[RPBE on rescaled PBEsol geometries] Ni (Fm-3m, #225), densely packed step exposing a triangular microfacet (step B) on the (111) facet, vicinal model: unreconstructed (331), single-height steps, terrace width = 5.0 Å (remark: the same calculation in r2SCAN+rVV10 missed its lab check): E_step per period along the step = 337 meV, formation energy per unit length of step edge = 134.0 meV/Å
[GGA-PBEsol] Ir (Fm-3m, #225), surface step with line direction [001] on the (110) plane, vicinal model: unreconstructed (210), single-height steps, terrace width = 4.1 Å (remark: the same calculation in r2SCAN+rVV10 missed its lab check): E_step per period along the step = 383 meV, formation energy per unit length of step edge = 99.8 meV/Å
[LDA on rescaled PBEsol geometries] Ti (P6_3/mmc, #194), non-close-packed step running along [1-100] on the (0001) surface, average of the two alternating single-layer steps on the unreconstructed stepped (11-27) surface with 5.1 Å wide terraces (remark: the same calculation in r2SCAN+rVV10 missed its lab check): E_step per period along the step = 577 meV, formation energy per unit length of step edge = 116.3 meV/Å
[GGA-PBEsol] W (Im-3m), step along [010] on the (100) surface, unreconstructed, one layer high, from the vicinal (901) surface with terraces 14.2 Å wide (remark: the same calculation in r2SCAN+rVV10 missed its lab check; not converged with the slab's thickness or the k-mesh; the unreconstructed terrace may be unstable against steps): E_step per period along the step = -61 meV, formation energy per unit length of step edge = -19.4 meV/Å